First-principles data

formula; case; functional; remark; result
amorphous Si3N4 with surface densities of 4.3 NH2 and 4.3 NH per nm²; "Mo(CO)6 adsorbed on a full inhibitor layer of 1,2,4-triazole (bound by triazole + NH2* → C2H2N3* + NH3; 3.4 per nm²), 1.16 nm² cell"; r²SCAN+rVV10; "one patch of a glass that a learned potential made; the slab has a lower form"; "shortest distance from the molecule's O to the surface's Si 3.15 Å; height of the precursor's Mo above the undisturbed layer's top heavy atom 1.5 Å; net Bader charge of the adsorbed molecule -0.03 e"
amorphous Si2N2O surface terminated with 1.7 NH2, 3.4 OH and 3.4 NH groups per nm²; Mo(CO)6 adsorbed, 1.18 nm² cell; r²SCAN+rVV10; "one patch of a glass that a learned potential made; the slab has a lower form"; "shortest distance from the molecule's O to the surface's Si 3.17 Å; net Bader charge of the adsorbed molecule -0.03 e"
dried amorphous SiO2, with strained, exposed Si and 1.4 free OH per nm²; RuO4 adsorbed, 1.45 nm² cell; r²SCAN+rVV10; "one patch of a glass that a learned potential made; the slab has a lower form"; "shortest distance from the molecule's O to the surface's Si 1.75 Å; shortest distance from the molecule's Ru to the surface's O 2.29 Å; elongation of the molecule's most stretched Ru-O bond on adsorption 7 %; net Bader charge of the adsorbed molecule -0.19 e"
2×1-reconstructed Si(100) with both atoms of each dimer terminated by one H apiece; tricarbonyl(cycloheptatriene)molybdenum adsorbed, 1.18 nm² cell; r²SCAN+rVV10; -; shortest distance from the molecule's O to the surface's Si 3.36 Å